First-principles data

When an O atom (bonded to 1 Ga and 2 Zn; to 1 In, 1 Ga and 2 Zn without the defect; 2.40 Å from the defect) at an O vacancy (charge +2; the missing O was bonded to 2 Ga and 1 Zn; nearest metals Ga at 2.2 Å, Zn at 2.3 Å, Ga at 2.6 Å, Zn at 3.0 Å and Ga at 3.3 Å) in a-InGaZnO4 (low density, 5.24 g/cc) is calculated with r2SCAN (remark: not checked against measurements; a learned potential made the glass; the structure isn't a minimum in HSE06; includes a lasting rearrangement of the glass; without the cell's charged background, about 0.2 eV higher per unit of positive charge; with the core hole its sign may differ), the initial-state O 1s binding-energy shift (relative to its element's mean in the defect-free film) is 0.21 eV and the initial-state O 1s binding-energy shift (relative to the same atom without the defect) is -0.30 eV.